Computed values

DFT (r2SCAN) run on PbSi3 on amorphous ZrO2 (remark: a learned potential made the glass) finished: Φm of the separated electrode = 4.26 eV, work of separation W_sep without relaxation = 0.918 J m-2
r2SCAN+rVV10 run on HfSi2(010) [Cmcm] grown on AgGaS2(103) [I-42d] (remark: this method failed a lab check: work of separation) finished: separation work = 1.72 J m-2
r2SCAN+rVV10 with HSE06 band edges run on Li2O(111) [Fm-3m]/InGaO3(0001) [P6_3/mmc] heterointerface finished: valence band lineup (Li2O measured from InGaO3) = 2.73 eV, conduction band lineup (Li2O measured from InGaO3) = 6.10 eV
r2SCAN+rVV10 run on ScAlN2(110) [Pmc2_1] [wurtzite (10-10)] grown on BeS(110) [F-43m] finished: separation work = 2.28 J m-2, shortest interatomic distance across the interface = 1.66 Å, potential step due to the interface dipole = -2.17 eV
r2SCAN+rVV10 run on Immm LiC(011) on I-42d CuInSe2(101), fit 2 finished: separation work = 0.559 J m-2, shortest interatomic distance across the interface = 1.88 Å, potential step due to the interface dipole = -1.27 eV
r2SCAN+rVV10 run on CuS(0001) [P6_3/mmc] grown on TiO2(101) [I4_1/amd] finished: shortest interatomic distance across the interface = 2.09 Å
r2SCAN+rVV10 with HSE06 band edges run on WSTe/W0.75Mo0.25Se2 heterobilayer (remark: this method failed a lab check: barrier for holes) finished: valence band lineup (W0.75Mo0.25Se2 measured from WSTe) = -0.651 eV
r2SCAN+rVV10 with HSE06 band edges run on Co(0001) on top of KCl(001) finished: electron Schottky barrier = 2.82 eV
DFT (r2SCAN) run on Cr/CdTe(001) interface finished: specific interface energy γi = 1.80 J m-2
r2SCAN+rVV10 run on Ir(100) [Fm-3m] grown on RuS2(100) [Pa-3] finished: shortest interatomic distance across the interface = 2.23 Å, potential step due to the interface dipole = 0.856 eV
r2SCAN+rVV10 run on TiAl(110) [P4/mmm] grown on SrP(10-10) [P-62m] (remark: this method failed a lab check: work of separation) finished: separation work = 1.66 J m-2
r2SCAN+rVV10 run on TiN(100) [Fm-3m] grown on NaF(100) [Fm-3m], coincidence cell 2 finished: shortest interatomic distance across the interface = 2.61 Å, potential step due to the interface dipole = 0.873 eV